Simulation summary

Within r²SCAN, a single Ga impurity atom in densified SiO2 glass (q = +1, average of the lowest-energy sites of the cells) (remark: the glass is a bond-switching model) is found to have a Q_B(Ga) of 0.87 e and a spin moment of the whole cell (N↑ − N↓) of 0.0 Bohr magnetons.
Within HSE06, As on Mg's site in Mg3CdTe4 (P-43m) (an ordered alloy) (remark: spin-orbit coupling matters here, and is left out; a charge may not be stable; the host's gap may be too narrow) is found to have a transition level ε(-/2-) measured from the VBM of 2.73 eV and a transition level ε(-/2-) measured down from the CBM of 0.02 eV.
Within r2SCAN+rVV10, the etch step (*N)2(*NH)SiF + HF(g) + NH3(g) → (*N)(*NH)SiF2 + *NH + NH3(g) (HF breaking the Si-N back bond (to *N), with NH3 as the proton's relay) on amorphous Si3N4 with 4.3 F and 4.3 NH per nm² (at the Si that starts bonded to F at 1.59, N at 1.69, N at 1.80 and N at 1.84 Å, whose 1.84 Å bond breaks, 1.16 nm² cell) (remark: its edge-sharing tetrahedra may be unusually reactive; one patch of a glass that a learned potential made; one site of one small amorphous model; the surface is metastable, as it has a lower form) is found to have a calculated thin-slab E_gap incl. surface states after reaction and desorption of any volatile product of 4.37 eV.
An ordered monolayer of the phosphonic acid C10H6F17O3P (R-PO(OH)2 → RPO3H* + H*, R = 1H,1H,2H,2H-perfluorodecyl, H* on a surface anion) on bare tetragonal SrTiO3(001), TiO2-ended (surface density 1.65 molecules per nm², 1 in each cell) was studied in rev-vdW-DF2 (remark: not checked against measurements), where its energy of reaction per attached molecule starting from the unfunctionalised substrate and the gas (negative if downhill) equals -3.73 eV and its area-normalized reaction energy with respect to the uncoated substrate and the vapor (negative values favorable) equals -6.2 eV/nm².
The vacancy-vacancy pair (V_Al–V_N) in wurtzite AlN (P6_3mc) (M_tot = 0 μ_B at q = +2, M_tot = 1 μ_B at q = +1) was studied in r²SCAN (remark: the spin is unsure; may be a broken-symmetry spin state; such barriers missed their lab check, and real ones can be far lower), where its classical h⁺ capture barrier (CCD curve crossing, q_initial = +1) equals 0.02 eV and its Marcus activation energy for hole capture by the defect in charge state +1 equals 0.01 eV.
Within LDA on r2SCAN+rVV10 geometries, a free-standing ZrO2 slab (parent phase: monoclinic P21/c, orientation: (-111), cation layers: 6) (bare, with 1 Nb-for-Zr and 1 N-for-O substitutions per 44 Å² cell in the outermost cation layer) (remark: not checked against measurements) is found to have a Nb solution energy with monoclinic NbON as source and monoclinic ZrO2 as sink of 0.152 eV per Nb and a doping-induced shift of the dopant-side vacuum level relative to the far-side vacuum level of -0.13 eV.
A calcium dopant on a tin site (Ca_Sn) in tetragonal rutile SnO2 (charge +1, spin 3/2, about Cs symmetry, nucleus: Sn with 6 O at 2.00 to 2.11 Å, 2.09 Å from the atom with the most spin) was studied in PBEsol on HSE06 geometries (remark: the ground state is unsure; not a gapped ground state in this method; the isotropic part lacks core polarization), where its ¹¹⁹Sn isotropic hyperfine parameter equals 111 MHz and its ¹¹⁹Sn dipolar hyperfine coupling T (A∥ = a_iso + 2T) equals -0.55 MHz.
H at the Σ3 (112)[1-10] symmetric tilt grain boundary (coherent twin) in bcc W (interstitial solute, N/A = 1.36 nm⁻²) was studied in r²SCAN, where its smallest distance between an hydrogen atom and any tungsten atom equals 1.96 Å, its net atomic charge of the H solute from Bader analysis equals -0.49 e and its additional expansion perpendicular to the boundary plane vs. the clean boundary equals 0.02 Å.
Cu(dmap) adsorbed on Al-terminated θ-CuAl2(001) precovered with 10.9 O per nm² (1.83 nm² cell, dmap: 1-dimethylamino-2-propoxide) was studied in rev-vdW-DF2 (remark: the surface itself rearranges; the layer rearranges into a lower form than its reference), where its sum of net atomic Bader charges over the adsorbate equals -0.82 e, its ΔΦ (after minus before adsorption) equals -0.80 eV and its highest unscaled harmonic adsorbate frequency ω_max equals 3058 1/cm.
Within LAK on r2SCAN geometries, the nearest metal to an H on metal at an O vacancy holding two H (charge 0) in a-InGaZnO (In:Ga:Zn = 1:2:1) (remark: such values missed their lab check; a learned potential made the glass; some sites include a lasting rearrangement of the glass) is found to have a maximum magnitude of C_Q(⁷¹Ga) over 9 such Ga sites of 26.0 MHz, a std. dev. (1σ) of abs(C_Q) for ⁷¹Ga over 9 sites where the atom is Ga of 6.7 MHz, an average magnitude of ⁷¹Ga C_Q in GaO_3H_1 environments (5 sites) of 19.7 MHz and an average magnitude of ⁷¹Ga C_Q in GaO_4H_1 environments (4 sites) of 17.0 MHz.
diffusion of the Si vacancy along the (103)[010] symmetric tilt grain boundary in C11b MoSi2 was studied in RPBE (remark: not checked against measurements), where its defect formation energy at the boundary minus that of the same defect in bulk MoSi2 equals -1.36 eV.
the aqueous cleavage of the Si-Si bond of Si(OH)3-SiF3 (a cluster model of silicon) by HF2⁻ (3 further explicit waters, etchant at 1 mol/L, associative path) was studied in ωB97M-V/SMD//B3LYP-D4 (remark: this method missed its lab check), where its relative Gibbs energy of the pre-reactive complex (25 °C, separated reactants as zero) equals 4.4 kJ mol⁻¹, its Gibbs free energy of the first transition state (Si-F bond formation) relative to the separated reactants at 25 °C equals 25.4 kJ mol⁻¹, its ΔG(INT1, adduct) at 25 °C relative to separated reactants equals -9.3 kJ mol⁻¹, its G_rel of the second TS (Si–Si bond rupture, 25 °C, zero at the isolated reactants) equals 8.0 kJ mol⁻¹, its Gibbs free energy of the second intermediate (bond cleaved, new group on the central atom) relative to the separated reactants at 25 °C equals -26.1 kJ mol⁻¹ and its free-energy change from the separated reactants to the third transition state at 25 °C (formation of the Si-O bond and transfer of 2 H) equals -12.3 kJ mol⁻¹.
A surface Ge atom (bonded to 3 Ge, and to Ge of the adsorbate; 0.4 Å below the adsorbate-free surface's top heavy atom) beside reacted GeCl4 (split into Cl2Ge (on Ge) and 2 × Cl (on Ge)) on bare Ge(100) in the p(2×2) buckled-dimer reconstruction (surface coverage 0.78 nm⁻²) was studied in r2SCAN on r2SCAN+rVV10 geometries (remark: other products may be lower), where its Q_Bader of Ge (ground state) equals -0.05 e and its Bader charge on Ge in the core-hole state, including the charge of the hole equals -0.39 e.
The etch step *TaOCl + *Cl → TaOCl2(g) (the Ta is an adatom, and takes Cl from the terrace) on Ta(110) with 3.3 Cl per nm² on its terrace (1.23 nm² cell) was studied in r2SCAN+rVV10, where its interatomic Ta-Cl distance in the activated complex (bond made by the reaction) equals 2.76 Å, its Ta-Cl distance at the transition state, a bond that the reaction breaks, shorter of two equals 3.40 Å, its Ta–Cl distance at the saddle point, longer of two bonds broken by the reaction equals 4.75 Å and its ν_imag of the transition state (lower bound) equals 76 1/cm.
Within HSE06 on r2SCAN geometries, a Zn atom (bonded to 5 O and 1 H; to 6 O without the defect; 2.05 Å from the defect) at interstitial H (charge -1; as H on metal; nearest metals Ga at 1.6 Å, Zn at 2.0 Å, Ga at 3.1 Å, Zn at 3.1 Å and Zn at 3.2 Å) in amorphous Ga-Zn oxide (Ga:Zn = 5:1) (remark: such values missed their lab check; a learned potential made the glass; usually not the lowest form at this charge; includes a lasting rearrangement of the glass) is found to have a ⁶⁷Zn NMR quadrupolar coupling parameter C_Q of -14.7 MHz.
Within r2SCAN+rVV10, a neighbouring Nb_Mo + Cl_S defect pair in a free-standing 2H-MoS2 monolayer (remark: a lower bound, as the guest's own compounds aren't counted; not checked against measurements) is found to have a neutral defect formation energy under Mo-rich conditions (Nb referenced to bcc Nb, Cl to Cl2 gas) of -2.52 eV and a neutral defect formation energy under S-rich conditions (Nb referenced to bcc Nb, Cl to Cl2 gas) of -3.91 eV.
Within ωB97M(2) with measured sublimation enthalpies, the reaction MoCp2Cl2(g) + 2 AlH3(N(CH3)3)(g) → Mo(s) + 2 AlCl(g) + 2 N(CH3)3(g) + 5/2 CH2CHCCH(g) + 3 H2(g) (remark: the same calculation in ωB97M-V missed its lab check) is found to have a ΔH_298K for the reaction of 7.18 eV.
Within r2SCAN ΔSCF on HSE06 geometries, a Si atom (bonded to 4 O at 1.58 to 1.79 Å; 5.2 Å from the defect's centre; 4.5 Å into the amorphous SiO2 from the interface) at an O vacancy with added 2 H (charge +4; 0.2 Å into the amorphous SiO2 from the interface) in a stack of a-SiO2 on a-InGaZnO4 (model 2) (remark: atoms' shifts narrowly missed their lab check; one small model of the interface; atoms move off their sites; the passivant doesn't stay bonded at the defect; the frozen core made Si's shifts 12% too large in test molecules) is found to have a Si 2p binding energy shift relative to the average inside the defect-free amorphous SiO2 of 2.27 eV.
Within HSE06, the beryllium-magnesium pair (Be_Ga–Mg_Ga) in β-Ga2O3 (charge -1, spin 1/2, on the Ga site with 4 O at a mean 1.84 Å and the Ga site with 6 O at a mean 2.00 Å, about C1 symmetry, nucleus: O with 1 Be at 1.66 Å and 2 Ga at 1.93 Å, 2.63 Å from the atom with the most spin) is found to have a ¹⁷O Fermi contact term of -5.44 MHz, an axial component of the ¹⁷O hyperfine tensor, (A∥ − A_iso)/2 of -7.92 MHz, a ¹⁷O nuclear quadrupole coupling e²Qq/h of 4.74 MHz, a quadrupole asymmetry parameter of 0.09, a Voronoi atomic spin population ρ of 0.044 electrons and a s-orbital spin population in the atom's PAW sphere of 0.001 electrons.
Within optB88-vdW on rev-vdW-DF2 geometries, an ordered monolayer of the carboxylic acid C13H26O2 (R-COOH → RCOO* + H*, R = dodecyl, H* on a surface anion) on bare GaN(10-10) surface (surface density 2.43 molecules per nm², 2 in each cell) (remark: not checked against measurements) is found to have an energy of reaction per attached molecule starting from the unfunctionalised substrate and the gas (negative if downhill) of -4.77 eV.
An ordered monolayer of the aminosilane C12H29NSi (O-H* + R-SiMe2(NMe2) → O-SiMe2R* + HNMe2, R = octyl) on α-quartz SiO2(10-10) with 7.6 vicinal silanols per nm² (surface density 2.55 molecules per nm², 2 in each cell) was studied in BEEF-vdW on rev-vdW-DF2 geometries (remark: this kind of calculation missed its lab check; such changes were mostly too negative), where its work function change upon coating (vacuum level shift, no band bending) equals -1.08 eV.
A nickel dopant on a niobium site (Ni_Nb) in Al3Nb (I4/mmm) was studied in r²SCAN, where its net Bader charge of nickel equals -1.08 e, its local magnetic moment on Ni equals 0 Bohr magnetons, its relaxation volume equals -5.6 Å^3 and its closest Ni-Al contact equals 2.59 Å.
Within r2SCAN + one-dimensional multiphonon theory with HSE06 coupling, the yttrium-vacancy pair (Y_Zr–V_O) in ZrHfO4 (Pc) (on the O sublattice with 1 Hf and 2 Zr neighbours, average bond length 2.11 Å, total magnetization 1 μB for q = 0 and 0 μB for q = -1, in a metastable structure at q = -1) (remark: the pair isn't bound at some charges; such values missed their lab check badly, and real capture can be far faster) is found to have an electron trapping cross-section at 300 K, direct multiphonon mechanism, trap charge 0 before capture of 3.2e-15 cm².
Within r2SCAN on HSE06 geometries, Bi on Y's site in cubic Y2O3 (Ia-3) (charge -1, spin 1/2, on the Y site with 6 O at a mean 2.28 Å, about C3 symmetry) (remark: this charge is never the stable one) is found to have a net unpaired spin on all bismuth atoms combined of 0.45 electrons, a net unpaired spin on all oxygen atoms combined of 0.45 electrons and a net unpaired spin on all yttrium atoms combined of 0.10 electrons.